Calculated properties

According to rev-vdW-DF2, an adlayer of MoCp on Mo(321) (surface cell area 1.67 nm²) (remark: a forced packing, past saturation) has a work function (4.8 per nm²) of 3.67 eV and a mean Bader charge per adsorbate (4.8 per nm²) of -0.23 e.

At the rev-vdW-DF2 level, the CH-covered Si-terminated (10-11) surface of hexagonal MoSi2 (surface cell area 1.07 nm²) (remark: at best metastable in rev-vdW-DF2; lies above a mixture of thinner and denser layers in rev-vdW-DF2) shows a work function (11.2 per nm²) of 3.97 eV and a mean Bader charge per adsorbate (11.2 per nm²) of -1.73 e.